| crystal | space group | case | method | remark | result |
|---|---|---|---|---|---|
| Pb2LuSbO6 | C2/m | neutral point defect H_i, 30-atom cell, from the pure elements | r2SCAN+rVV10 | doubtful: it includes the strain energy of another functional's geometry | ΔEf 2.5 eV |
| RhFe5 | - | (100)-oriented film, about 13 Å thick, with Os for the outermost Fe | TM | - | calculated E_gap 0.0 eV |
| Ca2KRbSb2 | P4mm | neutral point defect V_Rb, 24-atom cell, from the pure elements | SOGGA11 | doubtful | ΔEf 1.9 eV |
| SnGaIrCa | Cmc2_1 | - | DFT (PBEsol) | - | θD^el 259.5 K |
| Sc4SbTe3 (100) surface | I4/mmm | 8.7 Å film | DFT (PBEsol) | - | workfunction 3.4 eV |
| InPd6Mn | P4/mmm | neutral point defect Pd_In, 32-atom cell | MGGAC | - | DOS near EF (about ±0.4 eV) 0.777 states/eV per atom; spin polarization ratio near the Fermi energy -17.82 %; total spin magnetic moment of the cell 21.17 μ_B; largest atomic spin magnetic moment 4.222 μ_B |
| AsS2 | P2_1 | point defect Ge_S (site 1 of 8), 1 in 16 | DFT (LDA) | doubtful: it includes the strain energy of another functional's geometry | energy of substitution 1.7 eV |
| Au4PtSc5 | P4/mmm | point defect Mg_Sc (site 2 of 3), 1 in 20 | DFT (r2SCAN) | doubtful: the k-mesh, or the interpolation on it, may be too coarse | cell length a 3.353 Å; c 16.87 Å |
| Zn2Cd2S3Se | Fmm2 | neutral point defect S_i, 32-atom cell, from the pure elements | r2SCAN+D3(BJ)-ATM | - | ΔEf 1.4 eV |
| ordered CdSe0.6Te0.4 | I-4m2 | neutral point defect V_Cd (site 1 of 3), 30-atom cell, from the pure elements | DFT (LDA) | doubtful: it includes the strain energy of another functional's geometry | ΔEf 2.7 eV |
| CuZr4C2N | R-3m | neutral point defect V_Zr (3-fold site), 32-atom cell | DFT (LDA) | - | DOS near EF (about ±0.4 eV) 0.497 states/eV per atom |
| ordered Cd0.5Zn0.5Te | P3m1 | point defect I_Te (next to 1 Cd and 3 Zn), 1 in 18 | hybrid DFT (HSE06) | - | calculated widest band gap in the vicinity of the Fermi level 1.572 eV; calculated energy of the lowest unoccupied state relative to the highest occupied state 0.000 eV |
| V5Se2S2 | C2/m | - | DFT (r2SCAN) | - | average volume per atom 15 Å^3/atom |
| Ir2O2F3 (001) surface | C2/c | 10.8 Å film | SevenNet-0 (machine-learned potential) | - | surface energy 0.9 J m⁻² |
| MoHf4Ge3 | C2/c | point defect Si_Ge (next to 2 Ge and 8 Hf), 1 in 12 | optB88-vdW | doubtful: it includes the strain energy of another functional's geometry | energy of substitution -0.5 eV |
| Mn3P | I-4 | (110) surface, 12.4 Å film | DFT (r2SCAN) | doubtful | workfunction 3.7 eV |
| ordered Mg0.75Zn0.25Au (110) surface | P4/mmm | 9.2 Å film | DFT (PBEsol) | - | workfunction 4.3 eV |
| Ti4Pb3SrO12 | Amm2 | neutral point defect V_Pb (site 1 of 3), 40-atom cell | hybrid DFT (HSE06) | doubtful: it relaxed to a cell whose proportions differ from the given one's by over 8% | calculated widest band gap in the vicinity of the Fermi level 1.818 eV; calculated energy of the lowest unoccupied state relative to the highest occupied state 1.818 eV |
| CoFe4Si (110) surface | P4/mmm | 7.9 Å film | hybrid DFT (HSE06) | - | DOS near EF (about ±0.2 eV) 0.233 states/eV per atom; spin polarization ratio near the Fermi energy 1.42 %; largest atomic spin magnetic moment 3.244 μ_B |
| Cu2ScMg (10-10) surface | P6_3/mmc | 11.4 Å film | DFT (r2SCAN) | - | calculated E_gap 0.0 eV |
| Zn2Ni4La | I4/mmm | - | WC | doubtful: it includes the strain energy of another functional's geometry | enthalpy of formation -0.3 eV atom⁻¹ |
| ordered YTe0.5S0.5 | P6_3/mmc | neutral point defect V_S, 32-atom cell | TM | - | DOS near EF (about ±0.4 eV) 0.443 states/eV per atom |
| Zr2S3 (11-20) surface | R-3 | 9.2 Å film | hybrid DFT (HSE06) | - | workfunction 4.6 eV |
| Zn3Ca2Ge | Pmc2_1 | - | DFT (r2SCAN) | - | DOS near EF (about ±0.4 eV) 0.331 states/eV per atom |
| Ag5Sn | Cmmm | (100) surface, 6.3 Å film | LDA (VWN) | doubtful: it includes the strain energy of another functional's geometry | surface energy 1.1 J m⁻² |
| TiHf2SiC4 (11-20) surface | P3m1 | 5.1 Å film | vdW-DF3-opt1 | doubtful: it includes the strain energy of another functional's geometry | surface energy 2.0 J m⁻² |
| Fe3Sc | R-3m | point defect Al_Fe (site 2 of 3), 11.1% Al | DFT (r2SCAN) | - | DOS near EF (about ±0.4 eV) 0.615 states/eV per atom; spin polarization ratio near the Fermi energy -32.33 %; total spin magnetic moment of the cell 16.04 μ_B; largest atomic spin magnetic moment 2.736 μ_B |
| CuHfSc2 (110) surface | P4/mmm | 4.4 Å film | DFT (PBEsol) | - | DOS near EF (about ±0.2 eV) 1.252 states/eV per atom |
| SnAuMg2 | P4/mmm | point defect Ag_Au, 1 in 8 | hybrid DFT (HSE06) | - | energy of substitution 0.7 eV |
| PdZrHfMg (110) surface | P4mm | 11.5 Å film | DFT (r2SCAN) | - | DOS near EF (about ±0.2 eV) 0.753 states/eV per atom |
| Au2RhY | I4/mmm | neutral point defect Y_Au, 36-atom cell | DFT (r2SCAN) | - | average outward breathing displacement of the defect's nearest neighbours 0.032 Å; displacement d_max of the most displaced host atom 0.160 Å |
| Ga2Al2STe5 | P1 | - | DFT (PBEsol) | - | cell length a 4.051 Å; cell length b 7.087 Å; c 11.01 Å; mass density 4.891 g cm⁻³; avg. NN distance rNN 2.515 Å; average bond length from S to its 3 closest atoms 2.368 Å |